DFT results

Within r2SCAN meta-GGA, NaRaIrH6 [F-43m] is found to have a volume of 14 Å³/atom. Within r2SCAN meta-GGA, Fe3Zn4 [I4/mmm] is found to have an interband ε2 (0.5 eV) of 77, an interband ε2 (0.75 eV) of 40, an interband ε2 (1 eV) of 29, an interband ε2 (1.25 eV) of 23, an interband ε2 (1.5 eV) of 19 and an interband ε2 (2 eV) of 15. Within r2SCAN meta-GGA, Y2RhPd3Ge4 [P-4m2] is found to have a mean Bader basin volume (Y) of 15.8 Å³, a mean Bader basin volume (Rh) of 19.3 Å³, a mean Bader basin volume (Pd) of 20.2 Å³ and a mean Bader basin volume (Ge) of 17.2 Å³. Within r2SCAN meta-GGA, BaCa3Zn4 [P4/mmm] is found to have a mean Bader basin volume (Ba) of 29.1 Å³, a mean Bader basin volume (Ca) of 16.2 Å³ and a mean Bader basin volume (Zn) of 34.3 Å³.